[r2SCAN+rVV10] BaCa2O3 (Immm): volume per atom = 16.1 Å3/atom
[GFN1-xTB (tight binding)] Si7Sn (P3m1), -1.6% [1-100] uniaxial strain: volume per atom = 22.9 Å3/atom